Calculated properties

Compound & Symmetry & System & Theory & Remark & Result \\
\hline
Ni5 Pd1 & P-62m & - & SevenNet-0 (machine-learned potential) & - & lowest zone-center optical phonon frequency (negative if imaginary) 118.5 cm^-1 \\
Ir3Ni4 & C2/m & - & PET-OMat-S (machine-learned potential) & - & lowest zone-center optical phonon frequency (negative if imaginary) 113.1 cm^-1 \\
Mg1 Pb5 Se6 & C2/m & - & PET-OMat-S (machine-learned potential) & - & lowest zone-center optical phonon frequency (negative if imaginary) 30.23 cm^-1 \\
Ir2NiSn & P4/mmm & - & optB88-vdW & - & lowest zone-center optical phonon frequency (negative if imaginary) 77.58 cm^-1 \\
Au3 Zr5 & P4/mmm & - & DFT (PBEsol) & - & lowest zone-center optical phonon frequency (negative if imaginary) 49.03 cm^-1 \\
C8H12N4 & P-1 & at 1 GPa & r2SCAN+D3(BJ) & - & lowest zone-center optical phonon frequency (negative if imaginary) 85.46 cm^-1 \\
C1 N1 Si2 Zr4 & P-3m1 & - & MACE-MPA-0 (machine-learned potential) & - & lowest zone-center optical phonon frequency (negative if imaginary) 85.93 cm^-1 \\
C2 Ge2 Ti1 W3 & P3m1 & - & HSE06 hybrid DFT & - & lowest zone-center optical phonon frequency (negative if imaginary) 76.07 cm^-1 \\
Hg1 Li2 S1 Se3 Sn1 & Cm & - & PET-OMAD-S (machine-learned potential) & - & lowest zone-center optical phonon frequency (negative if imaginary) 39.17 cm^-1 \\
Hf2 P2 Pd1 Ru1 & P-4m2 & - & PET-OMat-S (machine-learned potential) & - & lowest zone-center optical phonon frequency (negative if imaginary) 95.39 cm^-1 \\
NiPdSi2 & P4mm & - & DFT (PBEsol) & - & lowest zone-center optical phonon frequency (negative if imaginary) 153.2 cm^-1; reflectivity R(λ = 589 nm) 52.74 %; index of refraction n for 589 nm light 3.689; 589 nm extinction coefficient 3.039; index of refraction n for 193 nm light 1.709; 193 nm extinction coefficient 2.303 \\
MgCoNi3O8 & R-3m & - & DFT (PBEsol) & - & lowest zone-center optical phonon frequency (negative if imaginary) 171.7 cm^-1 \\
K2 Mg1 Se4 Si1 & I-42m & - & r2SCAN meta-GGA & - & lowest zone-center optical phonon frequency (negative if imaginary) 47.28 cm^-1 \\
Ag1 In2 Sc1 & Fm-3m & - & SevenNet-l3i5 (machine-learned potential) & - & lowest zone-center optical phonon frequency (negative if imaginary) 69.12 cm^-1 \\
I1 Li1 Ni1 O6 & P312 & - & PBEsol+U & - & lowest zone-center optical phonon frequency (negative if imaginary) 185.5 cm^-1 \\
Ag1 Cu1 F2 Pb2 S2 & P-4m2 & - & DFT (PBEsol) & - & lowest zone-center optical phonon frequency (negative if imaginary) -70.15 cm^-1; onset energy of strong light absorption (abs. coeff. 10/μm) 1.596 eV; reflectivity R(λ = 589 nm) 28.14 %; index of refraction n for 589 nm light 3.050; 589 nm extinction coefficient 0.758; index of refraction n for 193 nm light 2.066 \\
In1 Pd2 Sn1 & P4/mmm & - & HSE06 hybrid DFT & - & lowest zone-center optical phonon frequency (negative if imaginary) 20.39 cm^-1 \\
Pb4GaTaO8 & Cmmm & - & MACE-MPA-0 (machine-learned potential) & - & lowest zone-center optical phonon frequency (negative if imaginary) -110.8 cm^-1 \\
Ag3 Au5 Zr4 & I4mm & - & EAM (force field) & doubtful: it relaxed to a cell whose proportions differ from the given one's by over 8% & lowest zone-center optical phonon frequency (negative if imaginary) 16.93 cm^-1 \\
ordered HfCuGe0.5Si0.5Sb & P-4m2 & - & HSE06 hybrid DFT & - & lowest zone-center optical phonon frequency (negative if imaginary) 66.31 cm^-1 \\
Co1 Mo1 W1 & P3m1 & - & EAM (force field) & - & lowest zone-center optical phonon frequency (negative if imaginary) 75.00 cm^-1 \\
Fe1 Li1 Nb1 Sn1 & F-43m & - & DFT (PBEsol) & - & lowest zone-center optical phonon frequency (negative if imaginary) 196.4 cm^-1; average electronic part of the relative permittivity 28.33; static refractive index n(0) averaged over directions 5.323; signed birefringence (nε − nω) 0.000 \\
Ni6 Pb1 Ti1 & P4/mmm & - & DFT (PBEsol) & - & lowest zone-center optical phonon frequency (negative if imaginary) 97.66 cm^-1 \\
Ga1 N4 Sc2 Y1 & Pmmm & - & r2SCAN meta-GGA & - & lowest zone-center optical phonon frequency (negative if imaginary) -130.8 cm^-1 \\
Ba3 O4 Pb1 & Cmmm & - & DFT-LDA & - & lowest zone-center optical phonon frequency (negative if imaginary) -137.1 cm^-1; average electronic part of the relative permittivity 5.345; static refractive index n(0) averaged over directions 2.312 \\
Ni4 Rh1 & I4/mmm & - & r2SCAN meta-GGA & - & lowest zone-center optical phonon frequency (negative if imaginary) 116.7 cm^-1 \\
ordered CaSe0.25Te0.75 & Cmmm & - & r2SCAN meta-GGA & - & lowest zone-center optical phonon frequency (negative if imaginary) 62.83 cm^-1 \\
MnFeCo3Pt3 & P4mm & - & MACE-MPA-0 (machine-learned potential) & - & lowest zone-center optical phonon frequency (negative if imaginary) 88.72 cm^-1 \\
Ag3 Ba2 Mg1 Sn4 & P-4m2 & - & PET-OMat-S (machine-learned potential) & - & lowest zone-center optical phonon frequency (negative if imaginary) 36.76 cm^-1 \\
Cu11 Ir1 & C2/m & - & DFT (PBEsol) & - & lowest zone-center optical phonon frequency (negative if imaginary) 98.79 cm^-1 \\
Ag3 Au1 Ga8 Ti4 & I4/mmm & - & MACE-MPA-0 (machine-learned potential) & - & lowest zone-center optical phonon frequency (negative if imaginary) 69.94 cm^-1 \\
Co3Al4 & I4/mmm & - & SevenNet-l3i5 (machine-learned potential) & - & lowest zone-center optical phonon frequency (negative if imaginary) 128.2 cm^-1 \\